First-principles data

## corundum (Al2O3), C–Si defect pair (C_O–Si_Al), C1-symmetric defect with net charge +1
DFT (r2SCAN) results
mean distance from Si to 3 O neighbours (for the defect's Si): 1.787 Å
bond length C-Si (at the defect): 1.825 Å
net spin moment: 2 μB

## HfSiO4 (I41/amd), Si on Hf's site next to a vacancy of O, charge -1, C1 symmetry
HSE06 at r2SCAN's lattice results
mean distance from Si to 3 O neighbours (for the defect's Si): 1.737 Å

## HfO2 (Pca21), Si on Hf's site next to interstitial O, charge +2, at a 3-fold site of O, C1 symmetry
HSE06 at r2SCAN's lattice results
mean distance from Si to 3 O neighbours (for the defect's Si): 1.670 Å
bond length O-O (the 2nd shortest at the defect): 1.444 Å
bond length O-O (the shortest at the defect): 1.429 Å